[r2SCAN+rVV10] HfCp2Me2 adsorbed on Si(100)-(2×1), with one Cl on each dimer atom, coverage 0.85 per nm², intact (remark: at best metastable, as a reacted form is lower in r2SCAN+rVV10): substrate deformation energy E_def,sub = 0.00 eV, E_def(adsorbate) = 0.02 eV, interaction energy between the deformed adsorbate and the deformed surface = -0.52 eV, ΔEc,nl on adsorption (nonlocal dispersion term) = -0.40 eV
[ωB97M-V//ωB97X-D3(BJ)] gas-phase dissociation InCl2(OtBu)⁻ → InCl(OtBu)⁻ + Cl (remark: not checked against measurements): dissociation energy D_0 = 2.85 eV
[r²SCAN] HfO₂ in #14, baddeleyite structure, axes a < b < c, β = 100°, in biaxial tension in (001), equal strains in the plane, free along its normal: change in volume when biaxially strained by 6% = 8.2 %
[r2SCAN+rVV10//rev-vdW-DF2] Si₂Cl₆/NbSi₂(101̄2) (Si termination, CH₃O precoverage 3.9 nm⁻²), 1.53 nm² cell (remark: the same calculation in rev-vdW-DF2 missed its lab check on clean surfaces; the surface itself rearranges; the layer rearranges into a higher form than its reference, and a lower one may exist; an adsorbed state may be short-lived; it binds differently on the clean surface): ΔΔE_ads vs. clean surface (positive = weaker binding) = -0.19 eV
[r²SCAN] amorphous InGaZnO4 of low density (5.24 g/cm³), In atom (neighbours O at 2.14, 2.16, 2.19, 2.22, 2.23 and 2.36 Å; nearest metal Ga at 3.00 Å; 4.99 Å from the defect) at an O vacancy (charge +1; the missing O was bonded to 1 In and 2 Zn; nearest metals Zn at 2.1 Å, Zn at 2.2 Å, In at 2.2 Å, Zn at 3.5 Å and In at 5.0 Å) (remark: a learned potential made the glass; this form is never the stable one in HSE06): s-projected atomic spin population (PAW sphere) = 0.010 electrons, spin-up minus spin-down p occupancy of the atom's PAW sphere = 0.004 electrons, spin-up minus spin-down d occupation in the atom's PAW sphere = 0.001 electrons
[LDA] Hf₀.₅Zr₀.₅O₂, tetragonal, S.G. P42/nmc, clamped to the polar phase's (011) plane at +1% biaxial strain, in its own lowest orientation, one quasi-random Hf16Zr16O64 cell (remark: not checked against measurements): average ion-clamped dielectric constant ε∞ = 5.35
[r2SCAN+rVV10] substrate-free Hf₀.₅Zr₀.₅O₂ film with a thickness of 6 cation layers, cut parallel to the (001) plane of the polar Pca21 crystal, polar axis c, Hf and Zr in alternate planes, with 1 NH3 taken up on each face per 26 Å² cell, faces named by its polarization as cut (remark: not checked against measurements; the film left that phase as it relaxed, and what it became depends on the search): (d_1,2 − d_bulk)/d_bulk for cation planes numbered from the +P face = -10.2 %, (d_2,3 − d_bulk)/d_bulk for cation planes numbered from the +P face = 12.1 %, (d_3,4 − d_bulk)/d_bulk for cation planes numbered from the +P face = -9.1 %, (d_4,5 − d_bulk)/d_bulk for cation planes numbered from the +P face = 12.2 %, (d_5,6 − d_bulk)/d_bulk for cation planes numbered from the +P face = -10.0 %
[r2SCAN+rVV10] amorphous Ta₂O₅ with 4.7 OH/nm², MoO2Cl2 adsorbed on a full inhibitor layer of (dimethylamino)trimethylsilane (bound by SiMe3(NMe2) + H* → SiC3H9* + C2H7N; 3.9 per nm²), 1.27 nm² cell (remark: one patch of a glass that a learned potential made; the slab has a lower form): minimum O(molecule)–H(inhibitor) distance = 2.44 Å, height of the precursor's Mo relative to the undisturbed layer's topmost non-H atom = 0.6 Å, total Bader charge of the adsorbed molecule = -0.01 e
[PBE0-D3(BJ)//ωB97X-D3(BJ)] gas-phase SiH(OSiH₃) fragmentation yielding SiH and SiH₃O (remark: not checked against measurements): bond cleavage energy at 0 K = 5.07 eV
[ωB97X-D3(BJ)] gaseous AlMe2(Me-amd)⁺, doublet, cation of: (N,N'-dimethylacetamidinato)dimethylaluminium: distance from central Al to ligand C = 1.932 Å, distance from central Al to ligand N = 2.050 Å, C–Al–C valence angle = 132 degrees, C–Al–N interatomic angle = 110 degrees, N–Al–N valence angle = 63 degrees
[ωB97M-V//ωB97X-D3(BJ)] SnH₃⁻ formation by gas-phase elimination of atomic I from SnH₃I⁻ (remark: not checked against measurements): dissociation energy D_0 = 1.75 eV
[r2SCAN+rVV10] wurtzite Al₀.₆₇Sc₀.₃₃N with 8.33% B on the cation sublattice, (0001) film at -3% biaxial strain, one quasi-random Al28Sc16B4N48 cell (remark: this method missed its lab check): piezoelectric coupling coefficient kt^2 = 6.6 %
[r²SCAN] 4H-SiC in #186, Cu incorporated on the Si sublattice, on the hexagonal site of Si, net spin 3 μB at charge 0 and 2 μB at charge -1 (remark: such values missed their lab check): structural relaxation energy of the q = 0 state from the atomic positions of the q = -1 state = 0.24 eV, electron–phonon coupling strength (Huang–Rhys factor) in charge state 0, from the geometry of charge state -1 = 3.9, ħω_eff, charge state q = 0, along the 0/-1 configuration coordinate = 48 meV, structural relaxation energy of the q = -1 state from the atomic positions of the q = 0 state = 0.25 eV, electron–phonon coupling strength (Huang–Rhys factor) in charge state -1, from the geometry of charge state 0 = 3.9, ħω_eff, charge state q = -1, along the 0/-1 configuration coordinate = 50 meV
[r2SCAN-D4//ωB97X-D3(BJ)] the gas-phase reaction HfCp2Cl2 + Si(OH)2(OSiH3)2 → Hf(OSi(OH)(OSiH3)2)CpCl2 + CpH, second reactant: a molecular model of a geminal silanol; surface modeled: silica (remark: not checked against measurements): ΔHr(T = 298 K) = -29.5 kJ mol⁻¹
[RPBE] Au in #225, exchange of a solute In atom with a neighboring Au vacancy, 2.92 Å jump with fractional vector 0, 0.5, 0.5 (remark: not checked against measurements): energy barrier Eb = 0.33 eV
[PBE0-D3(BJ)//ωB97X-D3(BJ)] the gas-phase dissociative ionization e⁻ + SnH3(NHtBu) → SnH3 + NHtBu⁺ (rearranged) + 2 e⁻ (remark: not checked against measurements): reaction threshold energy from thermochemistry at 0 K = 7.69 eV